Simulation summary

crystal; symmetry; case; method; remark; substitution energy [eV]
GeO2; Pnma, no. 62; In_Ge, 1-in-8 replacement; PET-OMat-S (machine-learned potential); -; 2.5
calcium copper oxide (CaCuO2); P4/mmm, no. 123; Te_Cu, 1-in-8 replacement; PET-MAD-S 1.6 (machine-learned potential); -; 1.4
NbSnS3Se; P3m1; As substituting for S (site 6 of 6), 1 in 18; rVV10; -; 1.5
Y5Ge3; P63/mcm; Ag substituting for Ge, 1 in 12; PBEsol; -; 2.2
Al3PAsSb; C222_1, no. 20; Sn_Al (next to 2 P and 2 Sb), 1-in-12 replacement; PET-MAD-S 1.6 (machine-learned potential); -; 1.0
AgCuGa2Se2Te2; C2, no. 5; I_Te, 1-in-10 replacement; AM05; doubtful: it includes the strain energy of another functional's geometry; 0.6
akimotoite (MgSiO3); R-3; Zr substituting for Mg, 1 in 8; PBEsol; -; 4.3
CuSbTe; P213; Cl substituting for Te, 1 in 8; r2SCAN+SOC; doubtful: it includes the strain energy of another functional's geometry; -0.4
YTiNO2; I2_12_12_1, no. 24; As_N, 1-in-8 replacement; MS-B86bl; doubtful: it includes the strain energy of another functional's geometry; 4.2
ZrNb2VN4; Pmm2; W substituting for Nb (site 1 of 2), 1 in 8; SevenNet-l3i5 (machine-learned potential); -; 2.4
δ-MoN; P63mc; Re substituting for Mo (site 1 of 2), 1 in 16; HSE06; -; 1.3
cesium rubidium potassium antimonide (Cs3RbK2Sb2); P3m1, no. 156; Ba_K (site 1 of 2), 1-in-8 replacement; PBEsol; -; -0.4
A15 Nb3Ir; -; Sb_Nb, 1-in-24 replacement; r2SCAN; -; 0.7
Si8C7Ge; F-43m; P substituting for C (site 2 of 2), 1 in 28; rVV10; doubtful: it includes the strain energy of another functional's geometry; 0.7
indium gallium aluminum arsenide (In2GaAl3As6); P3m1, no. 156; B_In (site 2 of 2), 1-in-8 replacement; PBEsol; -; 1.2
A15 Nb3In; -; Ti_In, 1-in-8 replacement; r2SCAN; -; -0.3